DFT results

* MnNa$_3$O$_6$Y$_2$ in C2/m: r2SCAN+U hole mass (along [101]) 2.4 m_e, hole mass (along b) 10 m_e, hole mass (along [10−1]) 16 m_e